According to optB86b-vdW, Mg3CdO4 (space group Pmm2) (remark: doubtful: it includes the strain energy of another functional's geometry) has a formation energy from the elements of -2.40 eV/atom.